DFT results

Calculations on F on O's site in amorphous In-Zn oxide (In:Zn = 1:3) (charge +1, as a fluoride ion, with F bonded to Zn at 2.09 Å, Zn at 2.11 Å, In at 2.16 Å) with r2SCAN (remark: a learned potential made the glass) yield a highest defect-mode frequency in the harmonic, fixed-host approximation of 402 cm-1 and a Bader charge on that F atom of -0.80 e.